Calculated properties

* Hf3SiO8 (#215): revPBE formation energy from the elements -3.10 eV/atom
* TiTaO4 (#119): PBE formation energy from the elements -2.84 eV/atom
* YNi4Zn8 (#139): PBE formation energy from the elements -0.30 eV/atom
* Au3Cu5O4 (C2): r²SCAN formation energy from the elements -0.33 eV/atom
* PbAg4Sb2 (#166): vdW-DF-C09 (remark: doubtful: it includes the strain energy of another functional's geometry) formation energy from the elements 0.07 eV/atom
* TlGaF4 (I-4m2): PBE formation energy from the elements -2.25 eV/atom
* MoReS2Se2 (#187): PBE+D3(BJ) formation energy from the elements -0.55 eV/atom
* B2 CoGa (Pm-3m): RPBE (remark: doubtful: it includes the strain energy of another functional's geometry) formation energy from the elements -0.17 eV/atom [measured: formation enthalpy -71 kJ/mol (B2)]